* Sr₆IrRhC₆P₄N₂ (Pm): r2SCAN mean distance from Ir to its 3 nearest neighbours 1.862 Å, mean distance from Rh to its 3 nearest neighbours 1.898 Å
* Sr₃IrC₃P₂N (Pm): r2SCAN mean distance from Ir to its 3 nearest neighbours 1.875 Å